AuGeLa₄ in #62; r2SCAN; average La Bader charge 1.01 e; average Au Bader charge -2.12 e; average Ge Bader charge -1.91 e
HfMnS₆Sc₂ in #146; r2SCAN with spin–orbit coupling; magnetocrystalline anisotropy energy per unit volume -0.068 MJ/m³; magnetocrystalline anisotropy energy -0.088 meV per magnetic atom